First-principles data

Calculations on Zr2PtZn16 (#160) with r²SCAN yield an interband ε2 (3 eV) of 23 and an interband ε2 (5 eV) of 8.0.

With r2SCAN+rVV10, we obtain for Cs3Eu2I2Br5 (#139) a volume of 44 Å³ per atom.

Calculations on BaBiO2I (#63) with r²SCAN yield an electron mass (along c) of 0.41 m_e, an electron mass (along a) of 0.54 m_e and an electron mass (along b) of 2.5 m_e.

Calculations on CdZn4Se5 (#160) with r²SCAN yield a bulk modulus of 61 GPa.

Calculations on AgAuGa (P-6m2) with r²SCAN yield a colour CIELAB (L*) of 88, a colour CIELAB (a*) of 0.00, a colour CIELAB (b*) of 1 and a colour CIELAB (C*) of 1.

With r²SCAN, we obtain for RhAgSn4 (I4/mcm) an interband ε2 (0.5 eV) of 57, an interband ε2 (0.75 eV) of 50, an interband ε2 (1 eV) of 49, an interband ε2 (1.25 eV) of 40, an interband ε2 (1.5 eV) of 41 and an interband ε2 (2 eV) of 29.

With HSE06, we obtain for C6H6N4Ni (#60) a calculated band gap of 4.3 eV.

With HSE06, we obtain for CoGaRhS4 (#91) a calculated band gap of 0.7 eV.

With r2SCAN+rVV10, we obtain for PuHBr4 (#2) an electron mass within layers of 6.6 m_e, an electron density of states mass of 7.0 m_e, an effective density of conduction states at 300 K of 4.6e+20 per cm³, a distance to the next conduction band of its spin of 0.01 eV, a distance to the conduction bottom of the other spin of 1.69 eV and a hole density of states mass of 17 m_e.

With r2SCAN+rVV10, we obtain for K3SmAs2S8 (#15) an energy of formation of -1.1 eV per atom.

With r²SCAN, we obtain for CaFeSi2 (P21/m) an elastic constant (C11) of 218 GPa, an elastic constant (C12) of 40.2 GPa, an elastic constant (C13) of 24.6 GPa, an elastic constant (C22) of 179 GPa, an elastic constant (C23) of 53.7 GPa and an elastic constant (C33) of 155 GPa.

Calculations on ZrPt2Zn2 (I4/mmm) with r²SCAN yield a mean Bader charge (Zr) of 1.92 e, a mean Bader charge (Pt) of -1.34 e and a mean Bader charge (Zn) of 0.38 e.